Computed values

At the r²SCAN level, He bound to the N vacancy in TiAlN2 in I41/amd, tetragonal (He, neighbours: 2×Ti, 1×Al, 3×N) shows a closest He-Ti contact of 1.78 Å, a closest He-Al contact of 2.05 Å, a closest He-N contact of 2.17 Å and an off-centre distance of helium from the closest ideal nitrogen site (vacated) of 1.09 Å.